Simulation summary

compound & system & method & remark & Hf 4f7/2 CLS relative to the substrate component [eV] \\
\hline
clean (001)-oriented monoclinic HfO$_2$ surface & surface Hf atom (bonded to 6 O; 0.9 Å below the adsorbate-free surface's top heavy atom) beside intact adsorbed SiF4, coverage 0.95 per nm² & HSE06 ΔSCF on r2SCAN+rVV10 geometries & its lab check passed, but had no case like this; the surface is metastable, as it has a lower form; at best metastable, as a reacted form is lower; a bond of the surface opens; less sure for a transition metal in a compound & 0.14 \\